First-principles data

wurtzite GaN [P63mc], Sr on Ga's site, charge 0, spin 1/2, about Cs symmetry, nucleus: Ga with 4 N at 1.92 to 1.98 Å, 1.98 Å from the atom with the most spin
functional: DD-PBE0 on HSE06 geometries
nuclear quadrupole coupling constant (NQCC) of gallium-69: 25.9 MHz
Voronoi spin population of the atom: -0.004 electrons

Pt adatom at a close-packed Ag(100) step
functional: r²SCAN+rVV10
remark: this method missed its lab check on metal adatoms; the adatom is metastable, as it's lower once it enters or rearranges the surface
step-foot adsorption energy, E_ads = E(slab+atom) − E(slab) − E(atom): -5.128 eV

cubic molybdenum silicide (Mo₃Si) [Pm3̄n], C bound to the Mo vacancy
functional: r²SCAN+rVV10 on rescaled r²SCAN geometries
remark: not checked against measurements
base-10 logarithm of the number of vacancies per host atom needed to bind half of the carbon atoms at 100 °C: -33.0
base-10 logarithm of the number of vacancies per host atom needed to bind half of the carbon atoms at 400 °C: -18.6
base-10 logarithm of the number of vacancies per host atom needed to bind half of the carbon atoms at 800 °C: -12.0

a single Zn adatom at a close-packed step of V(110)
functional: transition-state theory on PBEsol
remark: the same calculation in r2SCAN+rVV10 missed its lab check on barriers; only a scale, as the barrier is under 3 kT
hop frequency per pathway on the terrace at 100 °C: 7.2e+10 s⁻¹
hop frequency per pathway on the terrace at 250 °C: 1.7e+11 s⁻¹
hop frequency per pathway on the terrace at 400 °C: 2.7e+11 s⁻¹

amorphous Ga-Zn mixed oxide with a molar Ga-to-Zn ratio of 1:1, O atom (bonded to 3 Zn; 3.15 Å from the defect) at an O vacancy (charge 0; the missing O was bonded to 1 Ga and 2 Zn; nearest metals Ga at 1.5 Å, Zn at 1.6 Å, Zn at 1.8 Å, Zn at 2.9 Å and Zn at 3.8 Å)
functional: r2SCAN meta-GGA
remark: not checked against measurements; a learned potential made the glass; with the core hole its sign may differ
O 1s BE shift (initial state only) vs. mean O BE of the defect-free film: -0.67 eV
initial-state ΔBE(O 1s) vs. the same atom without the defect: 0.13 eV

Ni [Fm-3m], Br trapped at a vacancy, ferromagnetic, Br next to 12 Ni, including the vacancy's formation, Br taken from HBr with release of H2
functional: r²SCAN on rescaled RPBE geometries
remark: not checked against measurements; this functional tends to overestimate metals' moments
heat of solution without zero-point correction: 3.33 eV
ZPE-corrected solution energy (ZPE from RPBE): 3.32 eV

otherwise adsorbate-free Ge(001)-(2×1), reaction Br* + H* → HBr(g) (recombinative desorption) at the two atoms of one dimer (Ge-Br and Sn-H), 2.56 nm² surface cell
functional: HSE06-D3(BJ)//r²SCAN+rVV10
remark: r2SCAN+rVV10 missed its lab check on barriers
Ea: 1.46 eV
reverse reaction barrier relative to the adsorbed product state: 0.11 eV
overall kinetic barrier for reaction and desorption (largest cumulative climb between any state and a later one): 1.77 eV

β-Si₃N₄(0001) with 6.0 Si-H and 6.0 NH per nm², etch step (*N)2(*NH)SiH + HF(g) → (*N)2(*NH)SiF + H2(g) (HF replacing H), 1.50 nm² surface cell
functional: transition-state theory on HSE06-D3(BJ)//r²SCAN+rVV10 with a CCSD(T) cluster correction
remark: r2SCAN+rVV10 missed its lab check on barriers
log10 of the reaction rate per free site in s⁻¹ from the gas phase at 1 Torr and 25 °C: -21.0
log10 of the reaction rate per free site in s⁻¹ from the gas phase at 1 Torr and 250 °C: -10.8
log10 of the reaction rate per free site in s⁻¹ from the gas phase at 1 Torr and 600 °C: -5.4
log10 of the forward rate constant (s⁻¹) at 25 °C, starting from the adsorbed reactant: -17.6
log10 of the forward rate constant (s⁻¹) at 250 °C, starting from the adsorbed reactant: -4.7
log10 of the forward rate constant (s⁻¹) at 600 °C, starting from the adsorbed reactant: 2.2

single antimony adatom at an A-type step, with its square microfacet, on Rh(111)
functional: transition-state theory on RPBE with PBEsol's prefactor
remark: the same calculation in r2SCAN+rVV10 missed its lab check on barriers
hop frequency per pathway on the terrace at 25 °C: 6.3e+08 s⁻¹
hop frequency per pathway on the terrace at 100 °C: 3.2e+09 s⁻¹
hop frequency per pathway on the terrace at 250 °C: 2e+10 s⁻¹
hop frequency per pathway on the terrace at 400 °C: 5.6e+10 s⁻¹

Gd-substituted Pbca Hf₀.₂₅Zr₀.₇₅O₂ (antipolar orthorhombic), Gd/(all cations) = 6.25%, compensating O vacancy site fraction = 1.56%, cell and ions relaxed to zero stress, single Zr₂₃Hf₇Gd₂O₆₃ SQS cell
functional: DFT-LDA
remark: not checked against measurements
ΔE vs. Pca2_1: -10.1 meV per formula unit

cubic C [Fd3̄m], B–Be defect pair (B_C–Be_C), charge 0, spin 1/2, about Cs symmetry, nucleus: C with 3 C at 1.49 to 1.54 Å and 1 Be at 1.60 Å, 2.76 Å from the atom with the most spin, mean of 2 alike
functional: r²SCAN on HSE06 geometries
remark: probably depends on the cell's size
Voronoi spin population of the atom: 0.046 electrons

vapor-phase silylation Ni(acac)2 + SiH₂Cl₂ → Ni(SiHCl₂)(acac) + Hacac, Hacac: acetylacetone (enol), acac: acetylacetonate
functional: ωB97M-V//ωB97X-D3(BJ)
remark: not checked against measurements; a ground state's spin is unsure
activation enthalpy ΔH‡ at 298 K for the singlet pathway from isolated reactants: 141.4 kJ/mol